| compound | space group | case | theory | remark | optical ionization energy (vertical) for hole detrapping from charge +1 [eV] |
|---|---|---|---|---|---|
| monoclinic HfO$_{2}$ | No. 14 | H$_\text{i}$–H$_\text{i}$, net spin moment: 1 μB for charge +1, 0 μB for charge 0, metastable defect configuration for charge +1 | DD-r2SCAN | one charge is never the lowest (negative U); the host also self-traps holes; such values missed their lab check | 6.51 |